| crystal | space group | method | Drude plasma energy ħω_p [eV] |
|---|---|---|---|
| trigonal Li-Hg compound Li8Hg | P-31m | r²SCAN, from the optical spectrum | 5.16 |